DFT results

Compound  System  Method  Result
Cl + Cs system (two neutral atoms in free space)  lowest electronic state found  scalar-relativistic r2SCAN  highest occupied orbital eigenvalue εH at 2 Å -3.97 eV; highest occupied orbital eigenvalue εH at 2.2 Å -4.75 eV; highest occupied orbital eigenvalue εH at 2.4 Å -5.17 eV
an isolated pair of neutral Ca and Ge atoms  lowest electronic state found  scalar-relativistic r2SCAN  highest occupied orbital eigenvalue εH at 0.2 Å -4.12 eV; highest occupied orbital eigenvalue εH at 0.25 Å -4.83 eV; highest occupied orbital eigenvalue εH at 0.3 Å -5.25 eV; highest occupied orbital eigenvalue εH at 0.35 Å -5.15 eV; highest occupied orbital eigenvalue εH at 0.4 Å -5.07 eV; highest occupied orbital eigenvalue εH at 0.45 Å -4.35 eV